Computed values

compound & symmetry & case & functional & remark & result \\
\hline
the gas-phase ligand exchange Rh(CH2CHCH2)3 + AlI3 → Rh(CH2CHCH2)2I + Al(CH2CHCH2)I2 & - & - & PW6B95-D3(BJ)//ωB97X-D3(BJ) & not checked against measurements & ΔHTS (298 K, singlet, step 1 of 2, vs. separated reactants) -52.3 kJ/mol \\
monoclinic strontium triarsenide & #12 & r2SCAN-optimized geometry, lattice parameters a > b > c & DFT (PBEsol) & without dispersion, so weakly bound layers or chains may lie too far apart & Fermi velocity averaged over the Fermi surface 4.85 ×10⁵ m/s \\
reaction Ru(chd)(CO)3* → Ru(cyclo[CH2CHCHCHCHCH])(CO)3* + H* on Al-terminated RuAl(100) & - & chd: 1,3-cyclohexadiene & rev-vdW-DF2 & this method missed its lab check; an adsorbed state has a lower form, perhaps behind a barrier; the barrier may be too low, as DFT didn't follow the whole path & activation energy from the adsorbed reactant 0.70 eV \\
aqueous conversion of [MnCl(H2O)5]⁺ (octahedral, sextet) to [MnCl(H2O)4]⁺ (trigonal bipyramidal, sextet) & - & reaction balanced with liquid water & PBE0-D3(BJ)/SMD//B3LYP-D4 with no outer waters & not checked against measurements & standard Gibbs energy change at 25 °C 6.8 kJ/mol \\
rhombohedral antimony(III) telluride & #166 & brittle cleavage parallel to the (0001) crystallographic plane, tetradymite structure, cut between atomic planes 2.98 Å apart, with Te outermost on both sides & r2SCAN+rVV10 & on a k-mesh that may miss the band edges & theoretical Eg with the two halves rigidly pulled apart by 0.15 Å 0.33 eV; theoretical Eg with the two halves rigidly pulled apart by 0.3 Å 0.37 eV; theoretical Eg with the two halves rigidly pulled apart by 0.45 Å 0.41 eV; theoretical Eg with the two halves rigidly pulled apart by 0.6 Å 0.44 eV; theoretical Eg with the two halves rigidly pulled apart by 0.8 Å 0.47 eV; theoretical Eg with the two halves rigidly pulled apart by 0.96 Å 0.49 eV \\
CH3CH(CH3)CH3 on Al-terminated γ-TiAl(110) & - & - & rev-vdW-DF2 & this method missed its lab check & adsorption energy ΔE_ads (exothermic negative) -0.32 eV; formation energy referenced to gas-phase CH4 and H2 1.57 eV \\
monoclinic P21/c HfO2 co-doped with Si (3.12%) and Sn (3.12%) on the cation sublattice & - & fully relaxed Hf30SiSnO64 supercell, one special quasi-random structure & r2SCAN meta-GGA & not checked against measurements & one third of the trace of the optical dielectric tensor 4.50 \\
gaseous NbF4(OtBu) & - & - & PBE0-D3(BJ) & - & d_min(Nb-F), central atom to ligand 1.858 angstrom; max. Nb-F bond length (central atom to ligand) 1.874 angstrom; Nb-O bond distance, center to ligand 1.806 angstrom; IAO partial charge of the central Nb atom 2.10 e; Q_Bader of the central Nb 3.05 e \\